DFT results

| Compound | Space group | System | Method | Remark | Result |
|---|---|---|---|---|---|
| Ra2CrNbO6 | P63/mmc | - | r2SCAN+U | - | volume 14 Å³/atom |
| BaMn2O4 | P21/m, #11 | - | r2SCAN+U | - | net moment 0.0 μB/atom |
| BaMnTeO6 | P312, #149 | - | r2SCAN | the magnetic order is undecided | net moment 0.3 μB/atom |
| Y2ZrN3 | Immm, #71 | - | r2SCAN | - | bulk modulus 199 GPa |
| cubic calcium zirconium hexafluoride | - | - | an optimally tuned hybrid (PBE-based, with a spin-orbit correction) | - | calculated excess of the least direct gap over the band gap, by the optimally tuned hybrid 0.00 eV |
| NbCuGe | P4/nmm, #129 | - | r2SCAN | - | shear modulus 83 GPa; Young's modulus 215 GPa |
| Cd2Ge2AsP3 | C2, #5 | - | r2SCAN | - | density 4.83 g/cm³; energy above competing phases 3 meV/atom; cohesive energy 3.03 eV/atom |
| ScInTe3 | R3m, #160 | temperature: 600, bands: hse06, carriers: electrons, doping: 19 | strained cells' levels (r2SCAN, without spin-orbit coupling) | - | electrons' deformation potential 1.0 eV |
| CuIn5Te8 | P-4 | (210) surface | r2SCAN+rVV10 | - | surface energy 0.6 J/m2 |
| PaCu2In | Fm-3m, #225 | - | r2SCAN | - | net moment 0.0 μB/atom |
| CaMg5P4 | P-3m1, #164 | - | a model fitted to full electron-phonon transport (PBEsol, on bands fitted to HSE06's) | - | best power factor with holes, as a mean over directions, by a model fitted to full matrix elements 4.3 μW/(cm K²); best power factor with electrons, as a mean over directions, by a model fitted to full matrix elements 16 μW/(cm K²) |
| Y3MgIn2 | Cmmm | - | r2SCAN | - | redness a* less yellowness b* -1.5 |